Relaxed structures from a DFT study of interstitial H near the interface of SiO2 on the polar faces of 4H-SiC (model 3)

They can include metastable forms and reference structures, such as a clean host or a free molecule. Learned potentials proposed many of the starting structures, and made any amorphous part.

A periodic cell (C91H9O62Si119, charge +1), relaxed in r2SCAN:
281
Lattice="11.0972 0 0 -0.4268 11.089 0 -0.2774 0.1456 26.3739" pbc="T T T"
C 4.115 4.496 0.594
C 3.267 7.486 0.583
C 0.032 0.052 0.746
C 8.027 0.789 0.666
C 5.023 1.526 0.693
C 1.952 2.184 0.748
C 10.122 3.012 0.725
C 7.129 3.766 0.668
C 1.146 5.221 0.739
C 5.505 9.646 0.672
C 9.289 5.967 0.788
C 6.305 6.709 0.755
C 0.325 8.172 0.787
C 8.503 8.983 0.815
C 2.41 10.41 0.841
Si 3.708 2.752 1.224
Si 9.765 1.263 1.267
Si 6.731 2.028 1.298
Si 0.718 3.498 1.328
Si 8.84 4.242 1.313
Si 5.842 4.981 1.293
Si 2.858 5.739 1.254
Si 8.021 7.204 1.335
Si 5.005 7.942 1.292
Si 4.184 10.884 1.274
Si -0.113 6.456 1.359
Si 2.022 8.656 1.366
Si 10.221 9.446 1.398
Si 7.167 10.185 1.362
Si 1.618 0.544 1.615
C 9.719 1.274 3.198
C 6.718 2.02 3.194
C 3.713 2.759 3.16
C 0.736 3.496 3.226
C 8.844 4.234 3.213
C 5.849 4.977 3.189
C 2.875 5.727 3.174
C -0.108 6.456 3.248
C 8.006 7.213 3.227
C 5.001 7.938 3.195
C 7.156 10.161 3.24
C 4.161 10.885 3.195
C 2.03 8.661 3.258
C 10.166 9.422 3.281
C 1.604 0.541 3.408
Si 6.292 0.296 3.841
Si 8.429 2.506 3.829
Si 5.427 3.253 3.81
Si 2.448 3.998 3.819
Si 7.565 5.472 3.83
Si 4.574 6.211 3.823
Si 6.714 8.429 3.843
Si 3.335 1.045 3.876
Si 0.3 1.79 3.899
Si 10.553 4.733 3.853
Si 1.6 6.939 3.864
Si 9.715 7.692 3.872
Si 3.734 9.165 3.853
Si 0.758 9.881 3.935
Si 8.87 10.65 3.866
C 6.29 0.291 5.742
C 8.424 2.508 5.737
C 5.43 3.251 5.719
C 2.448 3.994 5.732
C 7.565 5.47 5.736
C 4.576 6.21 5.73
C 6.712 8.422 5.746
C 3.319 1.039 5.768
C 0.307 1.782 5.785
C 10.556 4.735 5.755
C 1.598 6.943 5.764
C 9.706 7.688 5.771
C 3.73 9.166 5.755
C 0.75 9.892 5.812
C 8.858 10.644 5.766
Si 6.711 2.019 6.346
Si 5.854 4.976 6.347
Si 1.6 0.544 6.39
Si 9.7 1.282 6.381
Si 3.729 2.768 6.362
Si 0.741 3.509 6.378
Si 8.849 4.238 6.355
Si 2.875 5.714 6.369
Si -0.11 6.458 6.386
Si 7.996 7.192 6.369
Si 5.004 7.928 6.367
Si 2.031 8.662 6.401
Si 10.132 9.408 6.401
Si 7.145 10.145 6.365
Si 4.16 10.887 6.375
C 6.706 2.016 8.241
C 5.851 4.974 8.247
C 1.591 0.541 8.287
C 9.7 1.278 8.271
C 3.717 2.764 8.252
C 0.739 3.509 8.276
C 8.852 4.241 8.252
C 2.87 5.716 8.267
C -0.108 6.466 8.29
C 8.001 7.191 8.269
C 4.999 7.922 8.266
C 2.024 8.665 8.297
C 10.132 9.41 8.297
C 7.144 10.136 8.261
C 4.15 10.882 8.264
Si 7.141 3.746 8.849
Si 7.988 0.778 8.864
Si 4.989 1.525 8.866
Si 2.015 2.27 8.896
Si 10.125 3.005 8.883
Si 4.138 4.483 8.885
Si 1.17 5.232 8.909
Si 9.285 5.963 8.894
Si 6.291 6.699 8.876
Si 3.293 7.43 8.921
Si 0.318 8.191 8.938
Si 8.431 8.912 8.91
Si 5.431 9.648 8.881
Si 2.445 10.392 8.91
Si 10.55 11.135 8.913
C 7.141 3.745 10.74
C 7.975 0.772 10.75
C 4.973 1.523 10.757
C 2.002 2.271 10.793
C 10.115 2.999 10.79
C 4.126 4.478 10.788
C 1.166 5.237 10.816
C 9.3 5.959 10.811
C 6.298 6.694 10.77
C 3.286 7.424 10.841
C 8.441 8.905 10.829
C 5.43 9.64 10.771
C 2.44 10.395 10.814
C 10.54 11.139 10.826
C 0.325 8.207 10.863
Si 6.685 2.014 11.307
Si 5.844 4.965 11.336
Si 1.585 0.545 11.424
Si 9.661 1.271 11.395
Si 3.703 2.756 11.418
Si 0.729 3.512 11.401
Si 8.84 4.232 11.363
Si 8.008 7.17 11.414
Si 5.007 7.914 11.397
Si 7.136 10.134 11.384
Si 4.156 10.877 11.39
Si 2.861 5.697 11.484
Si -0.086 6.481 11.46
Si 2.039 8.687 11.502
Si 10.138 9.429 11.507
C 6.665 2.018 13.152
C 5.831 4.938 13.189
C 1.577 0.572 13.311
C 9.625 1.272 13.319
C 3.701 2.743 13.33
C 0.717 3.515 13.28
C 8.95 4.277 13.296
C 8.024 7.145 13.343
C 5.024 7.882 13.272
C 7.131 10.12 13.261
C 4.178 10.875 13.278
C -0.041 6.521 13.365
C 2.865 5.67 13.463
C 2.083 8.718 13.453
C 10.147 9.455 13.478
Si 6.299 0.316 13.8
Si 0.243 1.795 13.836
Si 8.31 2.516 13.751
Si 7.492 5.403 13.788
Si 6.725 8.379 13.848
Si 3.323 1.006 13.888
Si 5.425 3.233 13.881
Si 10.647 4.813 13.923
Si 4.622 6.154 13.897
Si 2.385 3.892 14.032
Si 9.726 7.689 14.017
Si 3.854 9.16 13.989
Si 8.774 10.642 14.002
Si 1.659 7 14.074
Si 0.8 9.984 14.078
C 8.107 3.999 14.819
O 6.453 0.545 15.405
O 0.055 1.881 15.441
H 5.489 3.236 15.354
O 3.405 0.858 15.511
O 4.928 6.011 15.489
H 9.683 7.635 15.496
O 6.737 8.291 15.469
H 8.778 4.161 15.641
O 10.576 4.983 15.559
O 4.253 9.142 15.618
O 8.473 10.703 15.631
O 2.078 3.576 15.66
O 1.736 7.142 15.721
O 1.024 10.232 15.717
Si 1.011 2.621 16.517
Si 5.591 8.771 16.519
Si 7.133 11.127 16.473
Si 2.418 0.158 16.591
Si 4.822 6.073 17.094
Si 10.685 4.925 17.18
O 1.683 1.412 17.326
Si 1.954 6.763 17.291
O 6.34 9.974 17.303
O 7.936 1.252 17.444
O 0.005 3.401 17.515
O 3.294 5.915 17.51
O 5.314 7.556 17.54
O 0.799 5.777 17.734
O 5.638 4.869 17.762
O 2.788 10.553 17.792
O 9.436 5.582 17.973
O 1.897 7.92 18.409
Si 7.663 1.688 18.963
O 7.138 3.212 19.044
Si 5.813 4.126 19.194
Si 9.675 6.337 19.43
O 10.564 7.709 19.403
Si 2.644 10.571 19.413
O 4.545 3.202 19.587
O 6.577 0.705 19.673
Si 0.966 8.274 19.712
O 9.064 1.579 19.764
O 1.212 9.885 19.822
O 8.208 6.735 19.95
O 3.888 9.651 19.91
O 3.131 0.986 20.021
O 6.027 5.264 20.315
O 10.428 5.228 20.35
O 5.923 7.912 20.51
Si 3.911 2.224 20.73
Si 6.822 6.597 20.766
Si 4.82 8.97 21.045
O 1.403 7.664 21.154
Si 6.326 0.632 21.29
Si 9.11 1.693 21.374
O 5.079 1.586 21.653
O 2.981 3.097 21.711
O 9.467 3.199 21.784
Si 10.391 4.516 21.802
O 5.622 10.197 21.756
O 10.164 0.659 22.01
O 7.653 1.263 21.967
O 3.85 8.167 22.048
O 2.838 5.734 22.076
O 7.176 6.413 22.337
Si 2.506 7.307 22.289
O 0.74 4.162 22.391
Si 2.337 4.283 22.592
O 9.685 5.553 22.801
O 8.736 9.641 23.253
Si 8.289 6.004 23.427
Si 9.509 11.055 23.445
O 2.032 7.612 23.846
O -0.122 11.001 24.12
O 2.719 4.202 24.182
O 8.687 7.283 24.313
Si 8.063 8.742 24.419
O 9.041 0.836 24.465
O 7.766 4.922 24.481
O 6.455 8.613 24.521
O 5.282 4.135 24.602
O 7.151 2.434 24.659
O 3.964 9.121 24.687
O 5.969 11.104 24.661
O 4.085 6.414 24.758
Si 3.172 7.74 25.045
Si 3.92 4.828 25.096
Si 7.6 0.995 25.184
Si 6.763 3.883 25.184
Si 5.392 9.676 25.187
Si 0.822 0.388 25.562
O 1.359 1.965 25.702
O 8.538 9.442 25.791
O 1.745 10.545 25.791
H 4.752 1.652 25.967
H 9.877 3.181 26
H 0.813 5.359 26.013
H 6.047 6.855 26.033
H 9.045 6.128 26.073
H 0.047 8.329 26.063

A periodic cell (C91H9O62Si119, charge +1), relaxed in r2SCAN:
281
Lattice="11.0972 0 0 -0.4268 11.089 0 -0.2774 0.1456 26.3739" pbc="T T T"
C 4.124 4.496 0.59
C 3.271 7.484 0.586
C 0.036 0.051 0.736
C 8.03 0.786 0.662
C 5.03 1.524 0.689
C 1.96 2.182 0.741
C 10.13 3.01 0.719
C 7.138 3.764 0.667
C 1.156 5.218 0.736
C 6.312 6.708 0.749
C 5.506 9.643 0.67
C 9.299 5.965 0.783
C 0.333 8.17 0.782
C 8.507 8.981 0.809
C 2.412 10.408 0.829
Si 3.717 2.752 1.218
Si 9.771 1.26 1.259
Si 6.739 2.026 1.296
Si 0.727 3.495 1.323
Si 8.85 4.24 1.309
Si 5.851 4.979 1.29
Si 2.867 5.737 1.253
Si 8.029 7.201 1.33
Si 5.011 7.939 1.289
Si 4.188 10.882 1.269
Si -0.103 6.453 1.355
Si 2.028 8.656 1.365
Si 10.229 9.444 1.39
Si 7.172 10.182 1.358
Si 1.624 0.542 1.606
C 9.732 1.271 3.191
C 6.73 2.018 3.191
C 3.727 2.757 3.156
C 0.751 3.494 3.222
C 8.858 4.232 3.209
C 5.863 4.975 3.187
C 2.889 5.724 3.172
C -0.093 6.453 3.244
C 8.019 7.21 3.221
C 5.013 7.935 3.193
C 7.168 10.157 3.234
C 4.172 10.883 3.191
C 2.044 8.66 3.256
C 10.18 9.419 3.273
C 1.619 0.538 3.4
Si 6.305 0.294 3.836
Si 8.443 2.503 3.824
Si 5.441 3.251 3.808
Si 2.464 3.995 3.817
Si 10.569 4.73 3.849
Si 7.58 5.469 3.826
Si 4.588 6.209 3.822
Si 6.727 8.425 3.838
Si 3.349 1.044 3.871
Si 0.315 1.787 3.891
Si 1.615 6.936 3.861
Si 9.729 7.688 3.866
Si 3.748 9.163 3.851
Si 0.772 9.88 3.93
Si 8.883 10.646 3.858
C 6.31 0.288 5.738
C 8.444 2.504 5.731
C 5.451 3.249 5.719
C 2.472 3.991 5.73
C 7.584 5.466 5.733
C 4.596 6.207 5.73
C 6.73 8.418 5.74
C 3.34 1.039 5.766
C 0.329 1.778 5.777
C 10.578 4.729 5.751
C 1.62 6.939 5.762
C 9.725 7.683 5.764
C 3.751 9.165 5.755
C 0.77 9.891 5.808
C 8.877 10.638 5.756
Si 6.733 2.016 6.344
Si 5.875 4.975 6.346
Si 1.623 0.544 6.386
Si 9.722 1.275 6.37
Si 3.752 2.767 6.364
Si 0.766 3.504 6.371
Si 8.869 4.233 6.35
Si 2.898 5.71 6.37
Si -0.089 6.454 6.379
Si 8.014 7.189 6.364
Si 5.025 7.926 6.367
Si 2.05 8.66 6.398
Si 10.152 9.403 6.394
Si 7.165 10.14 6.358
Si 4.182 10.887 6.375
C 6.734 2.013 8.24
C 8.878 4.235 8.245
C 5.876 4.973 8.249
C 1.624 0.542 8.283
C 9.729 1.267 8.254
C 3.75 2.765 8.263
C 0.772 3.502 8.267
C 2.898 5.71 8.274
C -0.081 6.461 8.278
C 8.021 7.188 8.264
C 5.024 7.919 8.269
C 2.048 8.663 8.294
C 10.158 9.402 8.287
C 7.168 10.13 8.252
C 4.178 10.883 8.266
Si 7.166 3.743 8.848
Si 8.019 0.77 8.853
Si 5.022 1.526 8.874
Si 2.05 2.27 8.901
Si 10.159 2.992 8.863
Si 4.173 4.483 8.899
Si 1.191 5.226 8.903
Si 9.311 5.962 8.882
Si 6.315 6.694 8.881
Si 3.316 7.428 8.919
Si 0.342 8.182 8.933
Si 8.456 8.908 8.904
Si 5.458 9.647 8.879
Si 2.473 10.389 8.906
Si -0.513 11.126 8.9
C 8.018 0.755 10.733
C 10.163 2.977 10.748
C 7.174 3.741 10.74
C 5.019 1.528 10.775
C 2.051 2.275 10.815
C 4.173 4.486 10.827
C 1.186 5.229 10.807
C 9.326 5.961 10.783
C 6.323 6.689 10.79
C 3.307 7.423 10.835
C 8.47 8.901 10.823
C 5.457 9.639 10.769
C 2.475 10.392 10.807
C -0.508 11.124 10.8
C 0.35 8.193 10.861
Si 6.752 2.001 11.307
Si 8.901 4.219 11.326
Si 1.624 0.54 11.418
Si 9.712 1.251 11.37
Si 3.755 2.761 11.443
Si 0.75 3.507 11.401
Si 5.902 4.961 11.366
Si 8.041 7.168 11.41
Si 5.024 7.918 11.395
Si 7.165 10.126 11.384
Si 4.186 10.879 11.392
Si 2.87 5.7 11.477
Si -0.073 6.466 11.46
Si 2.06 8.687 11.494
Si 10.17 9.424 11.496
C 9.69 1.233 13.245
C 6.774 1.994 13.153
C 8.914 4.204 13.181
C 1.626 0.574 13.304
C 0.715 3.512 13.284
C 5.819 5.025 13.289
C 8.043 7.145 13.343
C 5.02 7.911 13.266
C 7.152 10.102 13.267
C 4.203 10.893 13.278
C 3.765 2.769 13.431
C 2.83 5.684 13.43
C -0.067 6.481 13.382
C 2.087 8.72 13.441
C 10.173 9.448 13.465
Si 6.335 0.309 13.802
Si 0.27 1.774 13.81
Si 8.452 2.503 13.842
Si 5.554 3.194 13.786
Si 7.651 5.371 13.768
Si 3.354 1.004 13.92
Si 10.535 4.756 13.911
Si 4.529 6.239 13.914
Si 6.731 8.361 13.86
Si 2.371 3.926 14.05
Si 9.74 7.694 14.018
Si 3.855 9.186 13.983
Si 8.807 10.646 13.976
Si 1.627 7.003 14.054
Si 0.814 9.99 14.068
C 6.483 4.409 14.803
H 8.429 2.535 15.313
O 6.445 0.545 15.411
O 0.087 1.861 15.417
O 3.407 0.854 15.543
O 10.188 4.868 15.525
O 4.572 6.19 15.54
H 9.694 7.658 15.498
O 6.691 8.218 15.482
H 5.999 4.873 15.637
O 4.25 9.196 15.607
O 8.484 10.713 15.606
O 2.029 3.649 15.676
O 1.713 7.181 15.693
O 1.005 10.251 15.709
Si 0.975 2.651 16.511
Si 5.563 8.782 16.517
Si 7.151 11.133 16.46
Si 2.379 0.177 16.604
Si 10.463 4.889 17.126
Si 4.597 6.173 17.159
O 1.673 1.458 17.328
Si 1.774 6.804 17.271
O 6.367 9.961 17.28
O 7.946 1.225 17.47
O -0.059 3.418 17.486
O 0.548 5.857 17.547
O 3.097 5.974 17.648
O 5.185 7.624 17.58
O 5.439 4.935 17.747
O 2.693 10.543 17.822
O 9.268 5.514 18.024
O 1.691 7.956 18.388
Si 7.595 1.726 18.949
O 6.995 3.227 18.918
Si 5.681 4.139 19.15
Si 2.549 10.553 19.441
Si 9.579 6.279 19.461
O 10.443 7.671 19.464
O 4.432 3.194 19.56
O 6.528 0.732 19.671
Si 0.837 8.271 19.745
O 8.975 1.709 19.793
O 3.802 9.631 19.915
O 1.115 9.879 19.872
O 3.045 0.968 20.049
O 8.128 6.675 20.024
O 5.923 5.242 20.302
O 10.386 5.16 20.332
O 5.844 7.886 20.544
Si 3.828 2.222 20.725
Si 6.724 6.556 20.803
Si 4.747 8.967 21.051
O 1.326 7.648 21.169
Si 6.263 0.645 21.284
Si 9.036 1.728 21.405
O 5.015 1.603 21.638
O 2.906 3.101 21.709
O 5.555 10.206 21.735
Si 10.347 4.521 21.82
O 9.413 3.209 21.886
O 10.099 0.665 21.988
O 7.583 1.269 21.982
O 2.789 5.741 22.086
O 3.772 8.186 22.064
Si 2.439 7.311 22.303
O 0.69 4.189 22.442
O 7.06 6.348 22.378
Si 2.294 4.291 22.608
O 9.634 5.626 22.735
O 8.734 9.636 23.25
Si 8.24 5.995 23.42
Si 9.49 11.061 23.431
O 1.988 7.613 23.869
O -0.135 11.03 24.099
O 2.721 4.197 24.185
O 8.627 7.273 24.311
Si 8.042 8.745 24.413
O 9.018 0.835 24.454
O 7.818 4.875 24.479
O 6.434 8.625 24.506
O 5.301 4.178 24.593
O 7.111 2.421 24.662
O 4.066 6.423 24.749
O 3.941 9.126 24.689
O 5.947 11.105 24.661
Si 3.152 7.744 25.048
Si 3.923 4.838 25.091
Si 7.583 0.989 25.182
Si 6.769 3.881 25.184
Si 5.373 9.678 25.185
Si 0.82 0.393 25.549
O 1.365 1.966 25.695
O 8.531 9.438 25.783
O 1.74 10.543 25.779
H 4.761 1.651 25.964
H 9.887 3.181 25.994
H 0.825 5.358 26.01
H 6.051 6.855 26.027
H 9.057 6.124 26.067
H 0.059 8.326 26.058

A periodic cell (C91H9O62Si119, charge +1), relaxed in r2SCAN:
281
Lattice="11.0972 0 0 -0.4268 11.089 0 -0.2774 0.1456 26.3739" pbc="T T T"
C 4.123 4.508 0.598
C 3.273 7.496 0.582
C 0.038 0.064 0.74
C 8.032 0.8 0.662
C 5.029 1.537 0.69
C 1.958 2.196 0.743
C 10.129 3.024 0.719
C 7.134 3.775 0.67
C 1.154 5.233 0.736
C 5.508 9.656 0.667
C 9.297 5.979 0.784
C 6.312 6.72 0.751
C 0.333 8.184 0.782
C 8.509 8.993 0.811
C 2.415 10.422 0.834
Si 3.715 2.764 1.222
Si 9.771 1.275 1.26
Si 6.737 2.038 1.297
Si 0.725 3.51 1.323
Si 8.848 4.254 1.308
Si 5.849 4.992 1.293
Si 2.865 5.751 1.254
Si 8.028 7.215 1.331
Si 5.011 7.952 1.288
Si 4.189 10.896 1.269
Si -0.105 6.468 1.356
Si 2.028 8.669 1.363
Si 10.229 9.458 1.393
Si 7.173 10.196 1.356
Si 1.624 0.556 1.61
C 9.729 1.288 3.192
C 6.726 2.033 3.191
C 3.722 2.773 3.158
C 0.746 3.51 3.221
C 8.854 4.248 3.208
C 5.859 4.992 3.188
C 2.884 5.741 3.172
C -0.097 6.471 3.244
C 8.016 7.227 3.222
C 5.009 7.952 3.19
C 7.165 10.175 3.232
C 4.168 10.9 3.19
C 2.039 8.677 3.254
C 10.177 9.437 3.276
C 1.614 0.556 3.403
Si 6.3 0.31 3.835
Si 8.439 2.521 3.824
Si 5.436 3.267 3.807
Si 2.457 4.012 3.817
Si 10.565 4.747 3.849
Si 7.576 5.486 3.825
Si 4.583 6.226 3.82
Si 6.723 8.443 3.835
Si 3.743 9.18 3.848
Si 3.344 1.06 3.873
Si 0.311 1.805 3.894
Si 1.611 6.955 3.861
Si 9.726 7.707 3.866
Si 0.768 9.898 3.932
Si 8.879 10.665 3.859
C 6.3 0.307 5.733
C 8.436 2.524 5.731
C 5.441 3.268 5.715
C 2.461 4.012 5.73
C 7.578 5.486 5.73
C 4.587 6.227 5.725
C 6.722 8.439 5.736
C 3.741 9.184 5.75
C 3.33 1.059 5.767
C 0.321 1.8 5.781
C 10.571 4.751 5.751
C 1.612 6.961 5.761
C 9.721 7.707 5.764
C 0.764 9.914 5.81
C 8.87 10.661 5.758
Si 6.723 2.034 6.339
Si 8.863 4.253 6.347
Si 5.865 4.994 6.338
Si 1.612 0.566 6.394
Si 9.714 1.299 6.374
Si 3.741 2.787 6.361
Si 0.756 3.525 6.379
Si 2.888 5.731 6.368
Si -0.095 6.476 6.379
Si 8.009 7.211 6.356
Si 5.014 7.947 6.358
Si 2.042 8.681 6.399
Si 10.148 9.429 6.396
Si 7.155 10.162 6.353
Si 4.171 10.905 6.371
C 6.719 2.031 8.232
C 8.869 4.258 8.241
C 5.864 4.995 8.236
C 7.154 10.156 8.244
C 1.607 0.569 8.296
C 9.718 1.297 8.26
C 3.733 2.788 8.254
C 0.758 3.526 8.281
C 2.885 5.733 8.271
C -0.089 6.485 8.279
C 8.016 7.214 8.252
C 5.01 7.944 8.256
C 2.036 8.686 8.295
C 10.152 9.436 8.292
C 4.161 10.902 8.259
Si 8.009 0.795 8.849
Si 7.155 3.763 8.831
Si 10.992 0.075 8.922
Si 4.999 1.545 8.863
Si 2.04 2.296 8.918
Si 10.143 3.019 8.878
Si 4.157 4.502 8.888
Si 1.182 5.25 8.912
Si 9.303 5.984 8.871
Si 6.304 6.721 8.854
Si 3.305 7.45 8.915
Si 0.331 8.208 8.935
Si 8.448 8.941 8.885
Si 5.444 9.669 8.872
Si 2.456 10.414 8.911
C 8.004 0.783 10.724
C 7.157 3.759 10.711
C 6.316 6.722 10.747
C -0.113 0.089 10.841
C 4.985 1.541 10.75
C 2.042 2.307 10.836
C 10.14 3.013 10.783
C 4.153 4.504 10.807
C 1.177 5.255 10.821
C 9.316 5.987 10.775
C 3.295 7.445 10.832
C 8.466 8.948 10.795
C 5.441 9.659 10.763
C 2.449 10.418 10.812
C 0.334 8.221 10.865
Si 6.711 2.013 11.269
Si 8.866 4.25 11.323
Si 5.879 4.988 11.311
Si 8.035 7.222 11.336
Si 1.607 0.577 11.444
Si 9.66 1.303 11.433
Si 0.74 3.534 11.427
Si 5.015 7.933 11.383
Si 7.152 10.158 11.366
Si 4.164 10.897 11.387
Si 3.759 2.785 11.473
Si 2.87 5.72 11.483
Si -0.081 6.492 11.467
Si 2.047 8.71 11.492
Si 10.159 9.462 11.501
C 6.698 1.975 13.071
C 8.853 4.272 13.23
C 5.9 4.989 13.2
C 7.146 10.128 13.241
C 1.606 0.615 13.331
C 0.698 3.541 13.312
C 8.056 7.234 13.27
C 5.025 7.889 13.259
C 4.182 10.885 13.274
C 9.6 1.324 13.366
C 2.87 5.69 13.446
C -0.065 6.501 13.397
C 2.078 8.734 13.433
C 3.8 2.799 13.459
Si 7.591 5.517 13.522
C 10.167 9.493 13.467
Si 6.315 0.314 13.769
Si 6.721 8.404 13.82
Si 3.363 1.035 13.929
Si 0.233 1.814 13.863
Si 8.226 2.611 13.902
Si 5.652 3.25 13.914
Si 10.518 4.782 13.936
Si 4.625 6.161 13.894
Si 9.746 7.735 14
Si 3.848 9.167 13.972
Si 8.781 10.674 13.997
Si 2.388 3.929 14.062
Si 1.657 7.013 14.054
Si 0.817 10.018 14.076
C 7.013 3.252 15.321
O 6.448 0.448 15.39
O 6.709 8.225 15.439
O 3.436 0.852 15.549
O 0.082 1.886 15.474
O 4.853 5.914 15.49
H 9.637 7.674 15.476
O 10.186 4.832 15.552
O 4.235 9.121 15.599
O 8.475 10.645 15.629
O 2.05 3.645 15.69
O 1.785 7.209 15.686
O 1.023 10.258 15.719
H 7.261 4.222 15.775
H 6.813 2.581 16.145
Si 1.016 2.655 16.545
Si 5.558 8.705 16.492
Si 7.127 11.035 16.466
Si 2.414 0.173 16.611
Si 10.509 4.888 17.142
Si 4.704 6.012 17.093
Si 1.869 6.762 17.247
O 1.713 1.451 17.346
O 6.33 9.881 17.294
O 7.916 1.133 17.476
O 0.01 3.437 17.539
O 0.583 5.89 17.498
O 3.168 5.851 17.498
O 5.222 7.496 17.504
O 5.513 4.821 17.79
O 2.744 10.533 17.818
O 9.316 5.498 18.049
O 1.847 7.855 18.43
Si 7.613 1.624 18.971
O 7.051 3.138 18.98
Si 5.75 4.07 19.206
O 10.521 7.656 19.42
Si 2.6 10.529 19.437
Si 9.635 6.282 19.47
O 4.489 3.154 19.638
O 6.535 0.65 19.7
Si 0.92 8.226 19.728
O 9.011 1.577 19.78
O 1.168 9.836 19.832
O 3.847 9.609 19.926
O 8.192 6.698 20.035
O 3.079 0.936 20.068
O 6.023 5.196 20.327
O 10.441 5.182 20.361
O 5.874 7.849 20.509
Si 3.863 2.17 20.778
Si 6.781 6.544 20.798
Si 4.784 8.92 21.053
O 1.361 7.628 21.175
Si 6.291 0.58 21.317
Si 9.066 1.683 21.389
O 5.039 1.526 21.688
O 2.937 3.047 21.762
O 9.411 3.19 21.808
Si 10.364 4.489 21.822
O 5.596 10.138 21.769
O 10.146 0.664 22.007
O 7.618 1.223 21.985
O 2.785 5.694 22.093
O 3.817 8.118 22.057
Si 2.467 7.271 22.306
O 0.697 4.12 22.448
O 7.103 6.374 22.378
Si 2.298 4.246 22.63
O 9.65 5.561 22.776
O 8.739 9.646 23.251
Si 8.263 5.998 23.432
Si 9.508 11.061 23.445
O 2.011 7.599 23.863
O -0.12 11.016 24.113
O 2.71 4.191 24.212
O 8.673 7.285 24.301
Si 8.06 8.747 24.415
O 9.039 0.842 24.463
O 7.785 4.915 24.503
O 6.454 8.621 24.52
O 5.286 4.147 24.601
O 7.141 2.437 24.656
O 3.96 9.122 24.68
O 5.967 11.109 24.656
O 4.079 6.416 24.753
Si 3.168 7.742 25.046
Si 3.921 4.833 25.102
Si 7.597 1 25.18
Si 6.763 3.885 25.19
Si 5.387 9.682 25.182
Si 0.827 0.4 25.556
O 1.365 1.975 25.697
O 8.545 9.445 25.785
O 1.75 10.556 25.784
H 4.758 1.665 25.964
H 9.885 3.195 25.994
H 0.823 5.373 26.01
H 6.053 6.864 26.029
H 9.055 6.141 26.069
H 0.055 8.341 26.058
